DFT results

At the r²SCAN+rVV10 level, tetragonal Ca8Bi5I in I-4 shows a volume of 31.9 Å³/atom.

According to r2SCAN, orthorhombic ZnMnCrS4 in Imma has a plasma energy of 1.81 eV, a √⟨v_F²⟩ of 2.88 ×10⁵ m/s, a ρ_0 × λ of 47.6 ×10⁻¹⁶ Ω m², a min. plasma freq. of 1.50 eV, a maximum Drude plasma frequency of 2.09 eV and a resistivity–mean free path product along the best axis of 38.4 ×10⁻¹⁶ Ω m².

At the r²SCAN+U shifted to the HSE06 gap level, monoclinic Ag2FeNpO6 in C2/m shows a calculated excess of the optical onset over the energy gap of 0.17 eV, an absorption threshold for vertical transitions at α = 10 μm⁻¹ of 2.45 eV, a direct absorption coefficient at 589 nm of 0.49 per μm and an ideal solar cell efficiency for a 0.5 μm thick absorber with direct absorption only of 18.5 %.

According to r2SCAN, ZrTa2AlC2 in P63/mmc has a mean imaginary dielectric constant ε₂ due to interband transitions at wavelengths of 800 to 2500 nm of 23.